Computed values

crystal	system	theory	remark	result
pristine W(110)	Mo atom (in Cl2Mo; bonded to 2 Cl, and to 4 W of the surface) of reacted MoOCl4 (split into Cl2Mo (on W), O (on W) and 2 × Cl (on W)), adsorption density 0.88 nm⁻²	PBEsol ΔSCF on r2SCAN+rVV10 geometries	not checked against measurements; other products may be lower; less sure for a transition metal in a compound	Mo 3d5/2 core-level shift relative to Mo bonded to O and 4 Cl in gas-phase MoOCl₄, with the work function of the adsorbate-free surface added -7.17 eV
initially bare TiN(100), then modified (N replaced by O: 8.4 per nm²)	recoil ejection of O from the surface, kick along the outward normal to the O atom, which has 5 O-Ti bonds to the surface and lies 0.18 Å below the highest atom, 0.71 nm² cell at 0 K, one trajectory after a recoil of 9.712 eV	r2SCAN molecular dynamics	-	normal translational energy E_n of O at time 5.03 fs 9.22 eV; normal translational energy E_n of O at time 10.28 fs 7.96 eV; normal translational energy E_n of O at time 15.07 fs 6.37 eV; normal translational energy E_n of O at time 21.73 fs 4.29 eV; normal translational energy E_n of O at time 29.98 fs 2.78 eV; normal translational energy E_n of O at time 38.29 fs 2.02 eV
oxygen vacancy in amorphous In–Ga–Zn–O (In:Ga:Zn = 1:3:2)	mean over 3 sites with 2 In + 1 Ga + 1 Zn around the O site, Fermi level at the conduction band minimum, against ½O2	HSE	a learned potential made the glass; not checked against measurements	formation energy in charge state +2 4.34 eV; formation energy in charge state 0 3.29 eV
O vacancy near the amorphous Al₂O₃/amorphous InGaZnO₄ interface	1.5 Å into the amorphous InGaZnO4 from interface 1, total charge +2, reaction: H in the O vacancy + H on a nearby anion → the vacancy + H2	HISS	one path at one site in one model; the products have a lower arrangement; not checked against measurements	activation energy of the reverse reaction 0.05 eV; reaction energy (negative = exothermic) 1.39 eV